| formula | symmetry | case | functional | remark | result |
|---|---|---|---|---|---|
| alpha-KB3H8 | - | B-site Al (Al(B)) (4-fold site), 1 out of 12 | DFT-r2SCAN | - | calculated maximum gap around the Fermi energy 6.252 eV; calculated gap between the highest occupied and lowest unoccupied levels 6.252 eV |
| Sc2Cu2Sn | P4/mbm | (101) surface, 7.8 Å film | HSE12s | - | density of electronic states g(E) within roughly 0.2 eV on either side of the Fermi level 0.448 states/eV per atom |
| AgCu | P21/m | - | DFT-r2SCAN | - | density of electronic states g(E) within roughly 0.2 eV on either side of the Fermi level 0.261 states/eV per atom |
| Hf4TiSe10 | P-3m1 | neutral Se vacancy (site 1 of 5), 45-atom cell, from the pure elements | GAM | doubtful: it includes the strain energy of another functional's geometry | E_f 2.55 eV |
| strontium zinc oxide Sr2ZnO3 | C2/c | (001) surface plane, 11.8 Å slab | DFT-HSE06 | - | electron affinity (EA) 1.85 eV |
| tau-MnAl | - | Al-site Cd (Cd(Al)), 1 out of 16 | DFT-HSE06 | - | density of electronic states g(E) within roughly 0.4 eV on either side of the Fermi level 0.412 states/eV per atom; spin polarization near the Fermi level -38.50 %; maximum atom-resolved spin moment 4.046 μB |
| intermetallic V16AlIn | C2/m | - | PET-MAD-S 1.6 (machine-learned potential) | - | aggregate shear-wave velocity VS 2.581 km/s; Debye temperature from elastic constants 358.9 K |
| copper tin antimonide CuSnSb | F-43m | (110) surface plane, 9.1 Å slab | r²SCAN+SOC | - | work function Φ 4.55 eV |